Simulation summary

We ran r2SCAN on the H-O pair (H_{i}–O_{i}) in baddeleyite-type hafnium(IV) oxide (charge +1, at a 3-fold site of O, C1 symmetry, atom: the defect's O, with 1 O and 3 Hf as neighbours) and found that its on-site force constant (stiffest axis, with all other atoms held) is 26.0 eV/Å², its on-site force constant (middle axis, with all other atoms held) is 11.6 eV/Å² and its on-site force constant (softest axis, with all other atoms held) is 3.56 eV/Å².
When the HF2⁻-induced splitting of the Si–N bond of the water-solvated silicon nitride cluster Si(NH2)2F-NHSiH3 (1 further explicit water, etchant at 1 mol/L, associative path) is calculated with ωB97M-V/SMD//B3LYP-D4 (remark: this method missed its lab check; probably overstates the barrier, as another protonated group would leave first; with so few waters the separated reactants lie too high, so the etchant seems too reactive; ωB97M-V's Si-N barriers are far below those from measured etch rates), the Gibbs energy barrier at 25 °C (largest rise from the reactants or any minimum reached first) is 47.8 kJ/mol and the log10 of the Eyring rate per bond in s⁻¹ (25 °C, 1 mol/L of etchant) is 4.4.
We ran r2SCAN on an O vacancy in amorphous In-Ga-Zn oxide (In:Ga:Zn = 5:1:3) (168-atom sample no. 3) (remark: a learned potential made the glass; not checked against measurements) and found that its long-range migration barrier from the deepest site (charge +2) is 1.62 eV.
We ran PBEsol + Boltzmann transport with a constant mean free path on rhombohedral nickel subselenide (R32, rhombohedral) (geometry optimized at the r²SCAN level) (remark: the same calculation in r2SCAN missed its lab check) and found that its apparent carrier density from the size of the mean Hall coefficient at 295 K is 6.01 ×10²² cm⁻³ and its Hall mobility at 295 K per nm of mean free path is 0.548 cm²/(V s).
When an O atom (bonded to 2 Ga and 1 Zn; 2.67 Å from the defect) at an O vacancy holding one H (charge +1; as H on metal; the missing O was bonded to 1 In and 2 Zn; nearest metals Zn at 1.8 Å, In at 2.2 Å, Zn at 2.9 Å, Ga at 3.1 Å and Ga at 3.2 Å) in amorphous InGaZnO4 of low density (5.24 g/cm³) is calculated with LAK on r²SCAN geometries (remark: such values missed their lab check; a learned potential made the glass), the quadrupole coupling C_Q of ¹⁷O is -4.41 MHz.
When the gas-phase reaction SI → S + I is calculated with a collision-limit estimate on PBE0-D3(BJ) (remark: not checked against measurements; spin-orbit coupling is treated only roughly), the log10 of an upper bound on the high-pressure rate constant in s⁻¹ (200 °C) is -10.3, the log10 of an upper bound on the high-pressure rate constant in s⁻¹ (300 °C) is -5.9 and the log10 of an upper bound on the high-pressure rate constant in s⁻¹ (400 °C) is -2.8.
When antipolar orthorhombic (Pbca) HfO2 doped with 75 cat.% Zr (no applied stress, one SQS realization with cell contents Zr24Hf8O64) is calculated with HSE06 on r²SCAN+rVV10 geometries, the calculated band gap (counting any defect levels) is 5.55 eV.
When gaseous MoO2(OSiH3)Br is calculated with ωB97X-D3(BJ), the dipole moment is 2.68 D.